DFT results

H2O adsorbed on a free sheet of graphene, coverage 0.77 per nm², intact | rev-vdW-DF2//r2SCAN+rVV10 | adsorbate binding energy E$_b$ (more negative = stronger binding) -0.11 eV
RuO$_4$ adsorbed on the hydroxylated monoclinic HfO$_2$ ($\bar{1}$11) surface (2.3 terminal OH/nm² and 2.3 bridging OH/nm²), coverage 0.76 per nm², intact | RPA@PBEsol//r2SCAN+rVV10 (remark: not checked against measurements) | adsorbate binding energy E$_b$ (more negative = stronger binding) -1.21 eV
CHF$_3$ adsorbed on low-cristobalite SiO$_2$(101) with a surface Si–CH$_3$ density of 4.9 nm⁻², coverage 0.61 per nm², intact | HSE06-D3//r2SCAN+rVV10 (remark: not checked against measurements) | adsorbate binding energy E$_b$ (more negative = stronger binding) -0.24 eV
HfCl$_4$(ads) on clean Ag(111), coverage 0.87 per nm², intact | r2SCAN+rVV10 (remark: this method missed its lab check) | adsorbate binding energy E$_b$ (more negative = stronger binding) -0.74 eV
NH$_3$ adsorption on fluorinated β-Ga$_2$O$_3$(010) (2.9 F_t and 8.7 F_br per nm²), coverage 0.73 per nm², intact | RPA@PBEsol//r2SCAN+rVV10 (remark: not checked against measurements; the surface is metastable, as it has a lower form; a bond of the surface opens) | adsorbate binding energy E$_b$ (more negative = stronger binding) -2.08 eV
Ta(NtBu)(NEt2)3 adsorbed on hydroxylated bixbyite Y2O3(111), with 3.1 bridging OH per nm², coverage 0.52 per nm², intact | ωB97M-V//r2SCAN+rVV10 (remark: not checked against measurements) | adsorbate binding energy E$_b$ (more negative = stronger binding) -1.56 eV
HfI$_4$ adsorbate on a bare silicon (100) substrate, p(2×2) buckled-dimer surface, coverage 0.85 per nm², intact | r2SCAN+rVV10 (remark: this method missed its lab check) | adsorbate binding energy E$_b$ (more negative = stronger binding) -2.31 eV
chd adsorbed on Ru(0001) precovered with 1.9 (EtCp) per nm², 1.59 nm² cell, chd: 1,3-cyclohexadiene | optB88-vdW//rev-vdW-DF2 (remark: the same calculation in rev-vdW-DF2 missed its lab check on clean surfaces) | adsorption energy ΔE$_{ads}$ (exothermic negative) -2.06 eV
trifluoroacetylacetone (enol) adsorbed on bare Mo(110), coverage 0.89 per nm², intact | r2SCAN+rVV10 (remark: this method missed its lab check) | adsorbate binding energy E$_b$ (more negative = stronger binding) -3.21 eV
adsorbed CO$_2$ on clean NiAl(110), coverage 1.08 per nm², intact | vdW-DF2 (remark: the same calculation in r2SCAN+rVV10 missed its lab check; at best metastable, as a reacted form is lower in r2SCAN+rVV10) | adsorbate binding energy E$_b$ (more negative = stronger binding) -0.30 eV
HCl(ads) on clean Pt(111), coverage 0.94 per nm², intact | r2SCAN+rVV10 (remark: this method missed its lab check; at best metastable, as a reacted form is lower in r2SCAN+rVV10) | adsorbate binding energy E$_b$ (more negative = stronger binding) -0.35 eV
SiHCl$_3$/fluorinated α-Al$_2$O$_3$(0001) (15.3 bridging F nm⁻²), coverage 0.73 per nm², intact | HSE06-D3//r2SCAN+rVV10 (remark: not checked against measurements) | adsorbate binding energy E$_b$ (more negative = stronger binding) -0.43 eV